Computed values

| formula | symmetry | case | method | remark | result |
|---|---|---|---|---|---|
| PbS (110) on top of Cu₂O (110) | - | - | r2SCAN+rVV10 with HSE06 band edges | this method missed its lab check | valence band step from Cu₂O to PbS 0.20 eV; conduction band step from Cu₂O to PbS -1.45 eV |
| AuAg₅Pd₆ | Cmmm | - | r²SCAN | - | EFG Vzz (Au) -4.41 ×10²¹ V/m²; η of the EFG at Au 0.13; magnitude of the Au quadrupole coupling constant 58.4 MHz; highest zero-field quadrupole resonance frequency of the Au nuclei 29.3 MHz |
| Sn₄Zn₂Li₃ | P6₃/mmc | valence-band holes | HSE06+SOC | - | maximum PF/τ at 600 K 7.0 ×10¹⁰ W/(m K² s); maximum PF/τ at 900 K 14 ×10¹⁰ W/(m K² s) |
| BaGeTeO₆ | P6̄c2 | substitutional nickel on the tellurium site (Ni_Te), at the chemical potential limit most favorable to the defect | r2SCAN with HSE06 band edges | further charges may be stable | defect formation energy at mid-gap 3.68 eV |
| Ga₂AgSrGe | Imm2 | - | r²SCAN | - | elastic modulus c44 20.8 GPa |
| BaIn2O4 | P21/c | interstitial In, in the growth that favours it most | r2SCAN with HSE06 band edges | further charges may be stable | ΔEf(q = +3) with the Fermi energy at the VBM -3.67 eV; ΔEf(q = +1) with the Fermi energy at the VBM 0.44 eV |
| Fm-3m ZrN(100) on Ia-3 In2O3(100) | - | - | r2SCAN+rVV10 | - | interfacial dipole shift -2.92 eV |
| rhombohedral perovskite lanthanum aluminate | - | calcium–magnesium defect pair (Ca_La–Mg_Al) | HSE06 | a level of Ca_La–Mg_Al may be missing; shallow levels aren't counted | q_min (most negative stable charge) -2 e |
| Ba₃AlB₃O₉ | R3̄ | substitutional neodymium on the barium site (Nd_Ba), at the chemical potential limit most favorable to the defect | r2SCAN with HSE06 band edges | - | ΔEf(q = +1) with the Fermi energy at the VBM -2.79 eV; ΔEf(q = 0) with the Fermi energy at the VBM 2.32 eV; ΔEf(q = -1) with the Fermi energy at the VBM 7.87 eV |
| L10 NiFe | - | - | r2SCAN+SOC | - | orbital moment μL of Fe for spins parallel to the c axis 0.053 μB; Fe orbital moment for magnetization along [110] 0.049 μB |
| Au₄Pd₃Sr₂ | Fmmm | - | r²SCAN | - | EFG Vzz (Au) -19.9 ×10²¹ V/m²; η of the EFG at Au 0.03 |
| Ta₂LaSrO₃N₃ | P1 | - | HSE06+SOC | - | S_undoped(900 K) with DOS scattering -930 μV K⁻¹ |
| YSr₂SbO₆ | P2₁/c | substitutional manganese on the antimony site (Mn_Sb), at the chemical potential limit most favorable to the defect | r2SCAN with HSE06 band edges | - | defect formation energy at mid-gap 0.08 eV |
| OsLiO₄ | P2/c | - | r²SCAN | - | EFG Vzz (Os) -15.7 ×10²¹ V/m²; η of the EFG at Os 0.21; magnitude of the Os quadrupole coupling constant 326 MHz; highest zero-field quadrupole resonance frequency of the Os nuclei 164 MHz |
| FeCa₂O₃Cl | P4/nmm | - | r2SCAN+SOC | - | orbital moment μL of Fe for spins parallel to the c axis 0.016 μB; Fe orbital moment for magnetization along [110] 0.017 μB |
| I41md TaP(001) on P-1 HfZrO4(001) [baddeleyite (001)] | - | - | r2SCAN+rVV10 | - | interfacial dipole shift -0.16 eV |